Computed values

gas-phase reaction AlH2(NEt2) → AlH(NEt2) + H; ωB97M(2)//PBE0-D3(BJ) (remark: not checked against measurements); bond strength as the dissociation enthalpy at T = 298 K: 361.6 kJ mol⁻¹
α-Al2O3 [R-3c], Ga on Al's site, neutral; r2SCAN; radial distance R of the 3 nearest O atoms from Ga: 1.90 Å; Ga–O stretching force constant for the 3 nearest O neighbors: 9.1 eV/Å²; Ga–O distance (4th to 6th nearest O atoms): 2.05 Å; bond-stretching force constant k between Ga and its 4th through 6th closest O atoms: 2.3 eV/Å²
dissociation of an isolated GeFCl₂ molecule into GeCl₂ and F⁻ upon capture of a free electron; PBE0-D3(BJ)//ωB97X-D3(BJ) (remark: not checked against measurements); thermochemical threshold at 0 K: -0.08 eV
gaseous Pd(dmp)2, dmp: 3-dimethylaminopropyl; PBE0-D3(BJ); permanent dipole moment: 4.54 D; E_HOMO: -4.99 eV; computed ΔE_HOMO-LUMO: 4.65 eV; zero-point vibrational energy: 885.6 kJ mol⁻¹; standard molar entropy at 298 K: 512 J/(mol K); strongest infrared absorption peak, harmonic wavenumber: 2987 1/cm
Ti2GeC MAX phase [P63/mmc], r2SCAN structure; HSE06; Sharvin conductance per unit area through the (0001) plane: 0.470 ×10¹⁵ S/m²; Sharvin conductance per unit area through the (101̄0) plane: 0.618 ×10¹⁵ S/m²; Sharvin conductance per unit area through the (112̄0) plane: 0.622 ×10¹⁵ S/m²; Sharvin conductance per unit area through the (101̄1) plane: 0.629 ×10¹⁵ S/m²
freestanding ZrO₂ membrane with (011) faces and 8 cation layers, derived from the polar oIII polymorph (Pca2_1), bulk P along [001], HCl surface density of 3 per 38 Å² on each of the two faces; one-shot HSE06 on r2SCAN+rVV10 orbitals and geometries (remark: this method missed its lab check; it may have no barrier to the lower form; some molecules are loosely bound and turn easily; sensitive to the arrangement of H; only metastable; the k-mesh can miss a band edge); ionisation energy from the bulk band edge (polarisation's positive face): 8.73 eV; bulk-referenced ionization potential of the negatively polarized surface: 9.89 eV
HBr adsorbate on a bare m-HfO₂(001) slab, coverage 0.95 per nm², reacted: split into Br (on Hf) and H (on O), 1 Br-H bond opened; r2SCAN+rVV10 (remark: the surface is metastable, as it has a lower form); Bader net charge of the original adsorbate: -0.04 e; change in vacuum level on adsorption: 0.27 eV
(0001)-oriented β-Si₃N₄ with surface concentrations of 6.0 × 10¹⁴ NH₂/cm² and 6.0 × 10¹⁴ NH/cm², Si atom (in C2H6ClSi; bonded to 2 C and Cl, and to N of the surface) of the adsorbed product of the step N-H* + SiMe3Cl → N-SiMe2Cl* + CH4, adsorbed at an areal density of 0.67/nm²; r2SCAN ΔSCF on r2SCAN+rVV10 geometries (remark: its lab check passed, but had no case like this; the product may have lower forms); binding energy E_b of the silicon 2p3/2 level with respect to the vacuum level of the surface without adsorbates (calibrated to one measured line): 105.49 eV; ΔBE(Si 2p3/2) vs. the substrate peak: 0.82 eV; initial-state contribution to the substrate-referenced silicon 2p3/2 binding-energy shift: 0.43 eV; Si 2p3/2 XPS shift due to final-state effects, measured from the substrate's own peak: 0.39 eV
gas-phase reaction Cu(dmae) → Cu + dmae, dmae: 2-dimethylaminoethoxo; a collision-limit estimate on r2SCAN-D4//PBE0-D3(BJ) (remark: not checked against measurements); upper-bound log10 k(p→∞) at 200 °C, with k in s⁻¹: -13.3; upper-bound log10 k(p→∞) at 300 °C, with k in s⁻¹: -8.0; upper-bound log10 k(p→∞) at 400 °C, with k in s⁻¹: -4.3
clean NiAl(110), surface Al atom (bonded to 6 Ni and 3 Al, and to F of the adsorbate; 0.1 Å above the adsorbate-free surface's top heavy atom) beside reacted CF2 (split into CF (on Al and Ni) and F (on Al)), adsorbed at an areal density of 1.08/nm²; r2SCAN+rVV10 (remark: other products may be lower); smallest bonded Al–Ni distance: 2.41 Å; length of the longest aluminum–nickel bond: 2.70 Å; length of the shortest aluminum–aluminum bond: 2.76 Å; max. Al-Al bond distance: 3.00 Å; distance from surface Al to the bonded F atom of the adsorbate: 1.90 Å
a-SiO₂ with a surface OH coverage of 4.1 per nm², reaction O-H* + Hf(OtBu)4 → O-Hf(OtBu)3* + tBuOH (Hf(OtBu)4 = tetrakis(tert-butoxo)hafnium) at a full inhibitor layer of bis(dimethylamino)dimethylsilane (bound by SiMe2(NMe2)2 + H* → SiC4H12N* + C2H7N; 2.1 per nm²), less one molecule per cell,, 1.45 nm² slab cell, gas phase at 10 Pa; transition-state theory on ωB97M-V//r2SCAN+rVV10 (remark: not checked against measurements; crowded by its periodic images; one patch of a glass that a learned potential made; the reference layer relaxed to a lower form; the slab has a lower form; with estimated vibrations); activation energy of the reaction from the adsorbed state, from the local Arrhenius slope at 250 °C: 0.45 eV; decadic logarithm of the rate coefficient in s⁻¹ for reaction out of the adsorbed state at 250 °C: 7.3
amorphous InGaZnO4 (cooled at 3 K/ps), Ga atom (neighbours O at 1.86, 1.86 and 1.87 Å; H at 1.54 Å; nearest metal Zn at 2.85 Å; 1.54 Å from the defect) at an O vacancy holding one H (charge -1; as H on metal; the missing O was bonded to 2 Ga and 1 Zn; nearest metals Ga at 1.6 Å, Zn at 1.7 Å, Ga at 2.1 Å, Ga at 3.1 Å and Zn at 3.5 Å); LAK ΔSCF on r2SCAN geometries (remark: not checked against measurements; a learned potential made the glass; it may ionize in a larger cell; metals trap two of the electrons, and in HSE06 such forms are almost never as stable as charge +1; without the cell's charged background, about 0.2 eV higher per unit of positive charge); Ga 2p binding energy relative to the average for gallium in the defect-free film: -0.28 eV
MoCl₅* on Si-terminated Mo₃Si(110); detailed balance with unit sticking on rev-vdW-DF2 (remark: this method missed its lab check on binding energies); log10(k_des/s⁻¹) at 200 °C: -20.2; log10(k_des/s⁻¹) at 300 °C: -13.5; log10(k_des/s⁻¹) at 400 °C: -8.8
free-standing Hf₀.₅Zr₀.₅O₂ slab (parent phase: tetragonal P42/nmc, orientation: (110), cation layers: 6), indices defined for lattice constants 3.6, 3.6, 5.2 Å, hafnium and zirconium occupying alternate planes, double-sided adsorption with 4 H₂O per side in a 26 Å² cell; r2SCAN on r2SCAN+rVV10 geometries (remark: not checked against measurements; some molecules are loosely bound and turn easily; sensitive to the arrangement of H); absolute vacuum-level difference between the two surfaces: 0.01 eV
MoI2 adsorbed on Si-terminated tetragonal MoSi2(112); optB88-vdW//rev-vdW-DF2 (remark: the same calculation in rev-vdW-DF2 missed its lab check); formation energy (reference species: Mo(s), HI(g), H₂(g)): -3.41 eV
W native oxide, modeled as a-WO₃ with 4.1 OH/nm², reaction O-H* + Mo(NtBu)2(NMe2)2 → O-Mo(NtBu)2(NMe2)* + HNMe2 (Mo(NtBu)2(NMe2)2 = bis(tert-butylimido)bis(dimethylamido)molybdenum), 1.46 nm² slab cell, gas phase at 10 Pa; transition-state theory on HSE06-D3(BJ)//r2SCAN+rVV10 (remark: not checked against measurements; a structure isn't fully relaxed; an upper limit; one patch of a glass that a learned potential made; other bonds change too; the product isn't quite the equation's); E_A (Arrhenius) for volatile product desorption at 250 °C: 1.17 eV; log10 k_des (k_des in s⁻¹) for the gaseous product at 250 °C: 8.6
the Σ9 (7 7 10)/(-1 -1 14)[1-10] asymmetric tilt grain boundary in bcc Ta; r2SCAN (remark: not checked against measurements); ideal brittle fracture energy of the perfect lattice on the GB planes: 5.75 J m⁻²
Ru (elemental ruthenium) [#194], relaxed [0001] tensile loading at a fixed hydrostatic pressure of 4 GPa, with the pressurized crystal as the stress and strain reference; r2SCAN; ε_trans along [21̄1̄0] at ε_axial = +1%: -0.2 %; ε_trans along [21̄1̄0] at ε_axial = +2.5%: -0.6 %; ε_trans along [21̄1̄0] at ε_axial = +5%: -1.0 %; ε_trans along [21̄1̄0] at ε_axial = +7.5%: -1.4 %
amorphous TiO₂ surface with 4.1 OH groups per nm² after Ru(tmm)(CO)₃ reacts with O-H* to form O-Ru(CO)₃(tmm·H)*, reaction Ru(CO)3(tmm·H)* + H2 → RuH(CO)3(tmm·H)* + H* (with that H on an atom that held the fragment, and then RuC7H8O3 leaves to the gas), 1.46 nm² slab cell, gas phase at 10 Pa; transition-state theory on optB88-vdW//r2SCAN+rVV10 (remark: not checked against measurements; a lower path may exist; one patch of a glass that a learned potential made); activation energy of the reaction from the adsorbed state, from the local Arrhenius slope at 250 °C: 1.17 eV; decadic logarithm of the rate coefficient in s⁻¹ for reaction out of the adsorbed state at 250 °C: 0.8; common logarithm of the rate coefficient for the reverse process (per second) at 250 °C: 1.0; log10 of the reaction probability per surface collision at 250 °C: -13.0
O vacancy near the amorphous SiO₂/amorphous InGaZnO₄ interface (model 2), z = 6.4 Å into a-InGaZnO₄ (z = 0 at interface 2), bonding neighbors: 2 Ga, 1 In, 1 Zn, E_F = 0 at the a-InGaZnO₄ VBM, O₂ molecules as chemical potential reference; HSE06 (remark: one site in one model; includes a wider rearrangement of the stack; not converged with the cell's size; a lower structure may be missing; not checked against measurements); E^f (q = +2): -2.30 eV
ion-pair production in the gas phase (e + ZrOI₂ → ZrI₂⁺ + O⁻ + e); ωB97M-V//ωB97X-D3(BJ) (remark: not checked against measurements); thermochemical threshold at 0 K: 13.17 eV
gaseous Co(CO)(NO)⁺, doublet, cation of: carbonyl(nitrosyl)cobalt; PBE0-D3(BJ)//ωB97X-D3(BJ); electronic energy of the quartet relative to the doublet: 0.16 eV
Fe (elemental iron) [#229], Nᵢ diffusion, FM; r2SCAN on rescaled RPBE geometries (remark: the same calculation in RPBE missed its lab check on diffusivities; this functional tends to overestimate metals' moments); migration barrier for 3D diffusion without ZPE correction: 0.96 eV; activation energy for three-dimensional migration including RPBE zero-point energy: 0.95 eV
gas-phase dissociative ionization e⁻ + RuEt(CO) → RuEt⁺ (rearranged) + CO + 2 e⁻; r2SCAN-D4//ωB97X-D3(BJ) (remark: not checked against measurements); thermochemical threshold at 0 K: 9.45 eV